r2SCAN meta-GGA predicts that tetragonal LiPd₄Au₄ (100) in I4/mmm (slab: large) has an adsorption energy of OH by r2SCAN of -0.11 eV, an adsorption energy of OOH by r2SCAN of 3.27 eV and an adsorption energy of OH less that of OOH by r2SCAN of -3.382 eV.

r2SCAN meta-GGA gives the (001) surface of Rb4OsO4 in C2/m (slab: large) an adsorption energy of OH by r2SCAN of -1.42 eV, an adsorption energy of OOH by r2SCAN of 1.74 eV and an adsorption energy of OH less that of OOH by r2SCAN of -3.158 eV.

r2SCAN meta-GGA gives monoclinic LiCo₃O₆ (101̄) in C2/m (slab: large) an adsorption energy of OH by r2SCAN of 0.86 eV, an adsorption energy of OOH by r2SCAN of 3.93 eV and an adsorption energy of OH less that of OOH by r2SCAN of -3.079 eV.

r2SCAN meta-GGA gives triclinic Na₄CrO₄ (011̄) in P1̄ (slab: large) an adsorption energy of OH by r2SCAN of -1.18 eV, an adsorption energy of OOH by r2SCAN of 2.02 eV and an adsorption energy of OH less that of OOH by r2SCAN of -3.201 eV.

r2SCAN meta-GGA predicts that rhombohedral HfTaC₂ (011̄8) in R3̄m (slab: large) has an adsorption energy of OH by r2SCAN of -0.78 eV.

r2SCAN meta-GGA gives rhombohedral Mn₂Co₄GaGe (112̄0) in R3̄m an adsorption energy of OH by r2SCAN of -1.04 eV, an adsorption energy of Cl by r2SCAN of -1.99 eV and an adsorption energy of Cl less that of OH by r2SCAN of -0.944 eV.

r2SCAN meta-GGA predicts that orthorhombic perovskite calcium ruthenium trioxide (010) has an adsorption energy of OH by r2SCAN of -0.34 eV, an adsorption energy of OOH by r2SCAN of 2.66 eV and an adsorption energy of OH less that of OOH by r2SCAN of -3.003 eV.

r2SCAN meta-GGA predicts that perovskite TmVO₃ (121) has an adsorption energy of OH by r2SCAN of -1.86 eV, an adsorption energy of OOH by r2SCAN of 2.02 eV and an adsorption energy of OH less that of OOH by r2SCAN of -3.885 eV.

r2SCAN meta-GGA gives trigonal Ti₆N (21̄1̄1) in P3̄1m an adsorption energy of OH by r2SCAN of -3.06 eV, an adsorption energy of Cl by r2SCAN of -3.17 eV and an adsorption energy of Cl less that of OH by r2SCAN of -0.106 eV.

r2SCAN meta-GGA gives Zr6Rh7Ga16 in Fm-3m (remark: −1.85 eV on another face) an adsorption energy of OH by r2SCAN of -3.038 eV.

r2SCAN meta-GGA predicts that monoclinic Cs₄OsO₄ (201̄) in C2/m has an adsorption energy of OH by r2SCAN of -0.69 eV, an adsorption energy of OOH by r2SCAN of 2.12 eV and an adsorption energy of OH less that of OOH by r2SCAN of -2.81 eV.